First-principles data

According to PET-OMAD-S (machine-learned potential), YLuSi2O7 (space group C2) (-0.8% biaxial strain in the (001) plane) has an atomic volume of 12.7 Å3/atom.
According to r2SCAN, Ru₂GeSi (space group No. 31) has a density of states N(E) averaged over approximately E_F ± 0.2 eV of 0.714 states/eV per atom.
At the PBE level, Co₁₁Mg₃As₆P (space group No. 6) shows a magnetic moment per atom of 0.03 μ_B/atom.
According to PBEsol, GeSi₅ (space group No. 119) (-1.5% biaxial strain parallel to (110), zero out-of-plane strain) (remark: without LO-TO splitting) has a highest optical phonon frequency at Γ of 513 cm^-1.
At the r2SCAN level, HfNiO₃ (space group No. 161) (remark: doubtful) shows a m_e* of 5.75 m_0.
At the r²SCAN+D3(BJ)-ATM level, WNbS3Se (space group P3m1) shows an atomic volume of 19.5 Å3/atom.
According to PBE, IrWO5 (space group Amm2) has a largest W–ligand distance in the first coordination shell of 2.052 Å.
At the PBE0@PBE level, Ag₄ClI₃ (space group No. 156) (+2% [112̄0] uniaxial strain) shows a calculated E_g (direct) of 2.831 eV.
According to PBE, AgCo (space group No. 187) has a unit cell dimension a of 2.709 Å, a c lattice constant of 4.598 Å, a ρ_calc of 9.475 g/cm³ and a mean nearest-neighbor separation of 2.709 Å.
According to PBE, hercynite (iron aluminate) (-1% [110] uniaxial strain) has a max. atomic spin moment m_s of 3.478 Bohr magnetons, an E_strain of 0.644 meV/atom and a σ_uniaxial (tensile > 0) of -2.100 GPa.
According to PBE, Na2GeSnO4 (space group P-6m2) has an E_form of -1.26 eV atom⁻¹.
At the PBEsol level, NiTiSi₂ (space group No. 123) shows an atomic volume of 12.5 Å3/atom.
According to PBE+D3(BJ), MoWS₂Te₂ (space group No. 156) (biaxial ε_∥ = +0.75%, (0001) plane) (remark: doubtful: the gap is so narrow that the bands may be crossed or inverted) has a calculated bandgap energy of 0.11 eV.
At the PBEsol level, Mn₃GaN (manganese gallium nitride) (space group No. 221) (biaxial ε_∥ = +0.8%, (001) plane) shows a ρ_calc of 7.884 g/cm³, a mean nearest-neighbor separation of 2.021 Å, a d_min(N–first shell) of 1.855 Å, a largest N–ligand distance in the first coordination shell of 1.878 Å and a strain component in the direction normal to (001) of -0.407 %.
According to r2SCAN, Pb₅Se₂Te₃ (space group No. 12) (remark: doubtful) has a m_e* of 0.16 m_0.
According to PBEsol, Cd₅S₃Se₂ (space group No. 160) (uniaxial [0001] strain of +1.5%, laterally clamped) has a mean nearest-neighbor separation of 2.569 Å, a d_min(S–first shell) of 2.540 Å and a largest S–ligand distance in the first coordination shell of 2.558 Å.
At the PBE level, Re₂MoTi (space group No. 225) (biaxial ε_∥ = -3%, (110) plane) shows a ρ_calc of 14.57 g/cm³, a mean nearest-neighbor separation of 2.624 Å, a d_min(Mo–first shell) of 2.626 Å, a largest Mo–ligand distance in the first coordination shell of 2.723 Å and a strain component in the direction normal to (110) of 2.505 %.
At the r2SCAN level, ZrSi2N4 (space group Pm) (-3.6% uniaxial strain along [010]) shows a calculated bandgap energy of 2.09 eV.
At the WC level, InAgK₄H₈ (space group No. 65) shows a calculated bandgap energy of 0.00 eV.
According to PBEsol, AlGa₂BSb₄ (space group No. 160) has an atomic volume of 26.0 Å3/atom.
According to PBEsol, VTa₃O₁₀ (space group No. 38) has a calculated bandgap energy of 1.96 eV.
At the PBE level, K₂Ca₂AsBi (space group No. 99) shows a m_e* of 0.18 m_0.
According to LDA, TlPbI3 (space group Cmcm) has a m_e* of 0.35 m_0.
At the PBEsol level, InCrF₅ (space group No. 71) shows a density of states N(E) averaged over approximately E_F ± 0.2 eV of 0.156 states/eV per atom, a degree of spin polarisation around E_F of 99.96 % and a max. atomic spin moment m_s of 3.468 Bohr magnetons.